PtSe₄Te (P1̄, No. 2), 2D sheet, 1 layer thick / DFT (LDA) / calculated band gap 0.60 eV
CoFe₂ (I4/mmm, No. 139) / hybrid DFT (HSE06) / calculated band gap 0.00 eV
F₃KMn (P2₁/m, No. 11) / hybrid DFT (HSE06) (remark: not the ground state) / calculated band gap 3.91 eV
AgBr₅ClKRe (P1, No. 1) / r²SCANh (remark: doubtful) / calculated band gap 2.24 eV
GeInS₃ (P3̄1m, No. 162), 2D sheet, 4-layer / HSE06+D3 / calculated band gap 2.28 eV
CuS₂Y (P3m1, No. 156) / GW (G₀W₀@PBE) / calculated band gap 2.09 eV
AlNi₃Te₄ (I4̄2m, No. 121) / DFT (r2SCAN) / calculated band gap 0.00 eV
Ag₃Co₄Ir (112̄0) surface (P3m1, No. 156), 5.3 Å thick film / r²SCAN+rVV10 / calculated band gap 0.00 eV